DFT results

According to r2SCAN+rVV10, the reaction C2H5* → C2H5(g) (desorption of a radical) at a surface Ga atom at the trench's edge on otherwise clean GaAs(001)-β2(2×4) surface (a neighbouring As bears nothing, 2.55 nm² cell) has a length of the Ga-C bond before it breaks of 1.97 Å.